Calculated properties

Formula, Space group, Case, Theory, Remark, Result
Pb3CuHf5, "P63/mcm, #193", "Sb incorporated on the Pb sublattice (Sb_{Pb}), substituted fraction x = 1/12", r2SCAN+SOC, doubtful: it includes the strain energy of another functional's geometry, substitution energy E_sub -1.12 eV
Mg2Si, "Fm-3m, #225", "Ge incorporated on the Mg sublattice (Ge_{Mg}), substituted fraction x = 1/16", PBEsol, -, lattice parameter a 6.311 Å; average distance from the impurity site to the 4 nearest atoms 2.690 Å; relative change in volume per atom -0.519 %
ScHf3Al8, Cm, "Cd substituting for Al (site 2 of 4), 1 in 24", r2SCAN, -, substitution energy E_sub 0.90 eV
AlPd6Hf, "P4/mmm, #123", "neutral Al vacancy (V_{Al}), 32 atoms per supercell, pure elements as reference", r2SCAN, -, energy of formation 3.71 eV
Pt2Pd2CoFe5, "Pmm2, #25", -, EAM (force field), -, bulk elastic modulus 176 GPa
Ge3Si2C, "P3m1, #156", -, PET-OMAD-S (machine-learned potential), -, bulk elastic modulus 91 GPa
Bi3Se4, "R-3m, #166", "I incorporated on the Se sublattice (I_{Se}) (6-fold site), substituted fraction x = 1/16", r2SCAN+D3(BJ), -, lattice parameter a 4.370 Å; c lattice constant 37.79 Å; average distance from the impurity site to the 6 nearest atoms 3.273 Å; relative change in volume per atom 2.074 %
Ni2CuMg5O8, "P4/mmm, #123", "neutral Mg vacancy (V_{Mg}) (site 1 of 2), supercell size: 32 atoms", HSE06, doubtful, M_tot per cell 4.215 μB; maximum local spin moment 1.690 μB
Zn2MgSSe2, "I-4m2, #119", -, HSE03, -, calculated Eg (direct) 2.773 eV; hole effective mass (harmonic mean over directions) 0.400 m_0
Au2AgZn4, C2/m, -, LDA, -, density of states N(E) averaged over approximately EF ± 0.4 eV 0.260 states/eV per atom
GaZnFe2, "P4/mmm, #123", "neutral Zn vacancy (V_{Zn}), supercell size: 32 atoms", PBEsol+DMFT, -, largest persistent d-electron local moment in the paramagnet 2.007 μB; max. instantaneous d moment 2.402 μB
NiVO4, C2/m, -, PBEsol, -, net spin moment 0.09 μB per atom
ErSF, "P4/nmm, #129", -, HSE06, not the ground state, calculated band-gap energy 0.00 eV
Al2Hf6N, "Fm-3m, #225", "neutral N vacancy (V_{N}), supercell size: 36 atoms", r2SCAN+SOC, -, density of states N(E) averaged over approximately EF ± 0.4 eV 0.716 states/eV per atom
MnZr6Si2, "P-62m, #189", "Bi incorporated on the Si sublattice (Bi_{Si}), 25% Bi doping", r2SCAN, -, density of states N(E) averaged over approximately EF ± 0.4 eV 1.016 states/eV per atom
MnB2TiO6, "R-3, #148", "neutral Li at an interstitial site (Li_{i}), supercell size: 40 atoms", SCAN+rVV10, -, M_tot per cell 21 μB; maximum local spin moment 4.520 μB